Calculated properties

crystal, space group, theory, remark, alloy formation enthalpy from the Cc parent compounds CdHg2Se3 and CdHg2S3 [meV atom⁻¹]
triclinic Cd2Hg4S5Se, P1, PBEsol, -, 4.009
triclinic Cd2Hg4SSe5, P1, HSE06, doubtful: it includes the strain energy of another functional's geometry, 3.461